Simulation summary

Task: estimate the HISS result for a Si dangling bond with two Ge back bonds and one O back bond near the interface between a HfO2/SiO2 stack and Si0.75Ge0.25(001) strained to the Si lattice constant (0.4 Å into the Si0.75Ge0.25 from interface 4, the lower (001) face of Si0.75Ge0.25 against SiO2, total charge +1, reaction: Si-H → bare Si + H on a nearby anion) (remark: one path at one site in one model; the products have a lower arrangement; the same calculation in HSE06 missed its lab check).
Answer: energy of the final state relative to the neutral passivated site alone and a hole at the valence edge of Si0.75Ge0.25 2.35 eV